Computed values

Fe incorporated on the Ni sublattice (site 2 of 4) in Ni4PdCo5 (P3m1) (Fe doping level: 25%) was studied in PBEsol, where its unit-cell edge length a equals 2.503 angstrom, its cell parameter along the c axis equals 20.23 angstrom, its mean dopant–neighbour distance over the 12 closest atoms equals 2.499 angstrom and its per-atom volume change ΔV/V0 equals 0.687 %.

Sn2CuAu (10-10) (P-3m1) (d_slab = 14.9 Å) was studied in rev-vdW-DF2 (remark: doubtful: it includes the strain energy of another functional's geometry), where its surface energy per unit area equals 0.80 J/m2.